- Ti3Cu4 [I4/mmm], +2% biaxial strain in the (001) plane, other dimensions held: EAM (force field) (remark: doubtful: it relaxed to a cell whose proportions differ from the given one's by over 8%) strain energy per atom 7.586 meV/atom, half-trace of the in-plane stress tensor (compression negative) 3.910 GPa
- MgCN2 [P63/mmc], +2.25% shear strain between [1-100] and [0001]: GW (G₀W₀@PBEsol) calculated minimum direct band gap 6.251 eV